Simulation summary

## wurtzite GaN [P63mc], Nb on Ga's site, charge +1, 1 unpaired electron, no free-carrier scattering, 1e20 defects/cm³
r²SCAN + T-matrix and Boltzmann transport results
remark: this method missed its lab check on dopants that give free carriers; the defect's scattering is probably a little low; leaves out scattering by the defect's spin or reorientation
average defect scattering rate of 1 THz phonons from the force-constant difference alone: 0.39 ns⁻¹
average defect scattering rate of 1.5 THz phonons from the force-constant difference alone: 2.7 ns⁻¹
average defect scattering rate of 2 THz phonons from the force-constant difference alone: 18 ns⁻¹
average defect scattering rate of 3 THz phonons from the force-constant difference alone: 90 ns⁻¹
average defect scattering rate of 4 THz phonons from the force-constant difference alone: 52 ns⁻¹
average defect scattering rate of 6 THz phonons from the force-constant difference alone: 33 ns⁻¹

## α-phase AlF3(11-20), reaction Al* + 3 F* + HI(g) → Al vacancy + AlF2I(g) + HF(g) at a top Al atom (originally bonded to 5 F), surface area of 1.39 nm² per cell
ωB97M-V//r²SCAN+rVV10 results
remark: r2SCAN+rVV10 missed its lab check on which materials etch
ΔE_rxn per atom removed (overall reaction): 4.38 eV

## HfZrO4 [P-1], As on O's site, an ordered alloy, on the 2i site with 1 Hf + 2 Zr + 1 O neighbours at a mean 2.20 Å
r²SCAN with HSE06 band edges results
remark: an unsure finite-size correction; the host's gap may be too narrow; this method missed its lab check
transition level (7+/5+) above E_v: 0.95 eV
transition level (7+/5+) below E_c: 4.43 eV

## amorphous In-Ga-Zn oxide (In:Ga:Zn = 2:1:3), O atom (bonded to 2 In, 1 Ga and 1 Zn; 3.97 Å from the defect) at an O vacancy holding two H (charge 0; as two H on metals; the missing O was bonded to 1 Ga and 3 Zn; nearest metals Zn at 1.9 Å, Zn at 2.0 Å, Zn at 2.5 Å, Ga at 3.2 Å and Zn at 3.3 Å)
HSE06 on r²SCAN geometries results
remark: such values missed their lab check; a learned potential made the glass
¹⁷O quadrupole coupling constant (C_Q): 2.89 MHz

## adsorbed N2H4 on the rhodium (111) surface already bearing 1.9 methylcyclopentadienyl groups per square nanometer, in-plane cell area 1.57 nm²
rev-vdW-DF2 results
remark: this method missed its lab check on clean surfaces
E_ad (negative = bound): -1.15 eV

## Cl2 adsorbed on bare rutile SnO2(110), coverage 0.78 per nm², intact
HSE06-D3//r²SCAN+rVV10 results
remark: not checked against measurements; depends on the slab's thickness; at best metastable, as a reacted form is lower in r2SCAN+rVV10
energy of adsorption, negative when adsorption is favorable: -0.72 eV

## Hf–N bond cleavage in HfF3-NHHf(OH)3 (a cluster model of an oxidized hafnium nitride surface) by HCl in aqueous solution, 3 additional explicit water molecules, 1 M preassociated etchant, incoming ligand binds to the metal first
LC-ωPBE-D3(BJ)/SMD//B3LYP-D4 results
remark: this method missed its lab check; includes the metal's uptake of water; the metal may hold too few waters; forms with a further bridge, which can be much lower, were left out
ΔG(separated reactants → reactant complex) at 25 °C: -201.8 kJ mol⁻¹
Gibbs free energy of the first transition state (Hf-Cl bond formation) relative to the separated reactants at 25 °C: -170.2 kJ mol⁻¹
intermediate free energy referenced to the free reactants (bond not yet broken, entering group other than water bonded to the metal, 25 °C): -225.6 kJ mol⁻¹
ΔG(isolated reactants → transition state 2) for cleavage of the Hf–N bond at 25 °C: -155.3 kJ mol⁻¹
ΔG_PC relative to isolated reactants (T = 25 °C): -266.5 kJ mol⁻¹

## α-cristobalite SiO2(101) with 4.9 single silanols per nm², band of the Hf-O stretch of OH bonded to Hf (mixed with the bend of OH bonded to Hf; the 3rd highest in wavenumber of 3 such; 2 modes per cell) at the reacting site before the step Hf-O-H* + SiCl4 → Hf-O-SiCl3* + HCl (earlier: HfCl4 binds at O-H and loses Cl as HCl, then H2O replaces the grafted group's Cl with OH, releasing HCl (three times)), 1.6 nm² cell
PBEsol results
remark: not checked against measurements
per-cell infrared absorption intensity for light polarized normal to the surface: 2.5 km/mol

## diamond cubic elemental silicon [#227], Sn-Cr pair (Sn(Si)–Cr(i)), charge +1, spin 5/2, about C2v symmetry, nucleus: Si with 3 Si at 2.32 to 2.39 Å, 1 Cr at 2.51 Å and 1 Sn at 2.61 Å, 2.51 Å from the atom with the most spin, mean of 2 alike
HSE06 results
remark: the isotropic part lacks core polarization
²⁹Si isotropic hyperfine coupling constant: 7.62 MHz
b(²⁹Si) (A∥ = a + 2b): 0.79 MHz

## clean (100) surface of MgO, surface Mg atom (bonded to 5 O; 2.2 Å below the adsorbate-free surface's top heavy atom) beside the adsorbed product of the step Si2Cl6 → SiCl3* + SiCl3* (SiCl3 = trichlorosilyl), θ = 0.71 nm⁻²
HSE06 ΔSCF on r²SCAN+rVV10 geometries results
remark: its lab check passed, but had no case like this; the product may have lower forms
magnesium 2p3/2 core-electron binding energy shift (ΔCEBE) from the same level in the substrate: 0.51 eV

## Mg_2 cluster on the clean InP(110) surface, most favorable adsorption geometry found, cluster unreacted with the surface
rev-vdW-DF2 results
remark: the same calculation in r2SCAN+rVV10 missed its lab check; the flat form isn't level
E_f/atom, referenced to the bulk metal: 0.10 eV
cluster binding energy per atom with respect to atoms in vacuum (> 0 if bound): 1.28 eV

## gaseous Rh(CO)(PF3), name: carbonyl(trifluorophosphine)rhodium
G0W0@ωB97X-D3(BJ)//ωB97X-D3(BJ) results
remark: not checked against measurements
binding energy of occupied level 1 counted down from the HOMO, degenerate levels counted once: 8.1 eV
binding energy of occupied level 2 counted down from the HOMO, degenerate levels counted once: 8.5 eV
binding energy of occupied level 3 counted down from the HOMO, degenerate levels counted once: 9.1 eV
binding energy of occupied level 4 counted down from the HOMO, degenerate levels counted once: 9.5 eV
binding energy of occupied level 5 counted down from the HOMO, degenerate levels counted once: 10.1 eV
binding energy of occupied level 6 counted down from the HOMO, degenerate levels counted once: 10.3 eV

## monoclinic hafnium(IV) oxide [#14], Mg incorporated on the Hf sublattice, charge state +1, 1 unpaired electron, free-carrier scattering neglected, defect concentration 1×10²⁰ cm⁻³, directionally averaged
PBEsol (partly with r²SCAN force constants) + T-matrix and Boltzmann transport results
remark: the same calculation in r2SCAN missed its lab check on dopants that give free carriers; leaves out scattering by the defect's spin or reorientation; the host's anharmonic force constants fit less well than usual; rough, as a distortion around the defect is nearly unstable
phonon thermal conductivity at 300 K with the defect's mass mismatch but unchanged force constants: 12.3 W m-1 K-1

## bare (111) surface of cubic bixbyite In2O3, F atom (bonded to 2 In of the surface) of reacted SiF4 (split into F3Si (on O) and F (on In)), θ = 0.56 nm⁻²
r²SCAN ΔSCF on r²SCAN+rVV10 geometries results
remark: its lab check passed, but had no case like this; other products may be lower
F 1s binding energy (referenced to the vacuum level of the adsorbate-free surface, calibrated to one measured line): 688.69 eV

## amorphous In-Ga oxide (In:Ga = 2:1), O atom (bonded to 3 In; to 4 In without the defect; 3.01 Å from the defect) at interstitial H (charge -1; as a hydroxyl; nearest metals In at 2.5 Å, Ga at 2.7 Å, In at 2.8 Å, In at 2.8 Å and Ga at 2.9 Å)
HSE06 on r²SCAN geometries results
remark: such values missed their lab check; a learned potential made the glass; it may ionize in a larger cell; metals trap two of the electrons, and in HSE06 such forms are almost never as stable as charge +1; includes a lasting rearrangement of the glass
¹⁷O quadrupole coupling constant (C_Q): 5.51 MHz

## a-Ga-Zn-O (cation ratio Ga:Zn = 5:1), Ga atom (with a share of the trapped electrons; neighbours O at 1.86, 1.89 and 1.96 Å; nearest metal Ga at 2.49 Å; 1.52 Å from the defect) at an O vacancy (charge 0; the missing O was bonded to 3 Ga; nearest metals Ga at 1.5 Å, Ga at 1.7 Å, Ga at 2.4 Å, Ga at 3.1 Å and Ga at 3.4 Å)
r2SCAN results
remark: such values missed their lab check; a learned potential made the glass
⁷¹Ga quadrupole coupling constant (C_Q): 11.1 MHz
quadrupolar asymmetry: 0.25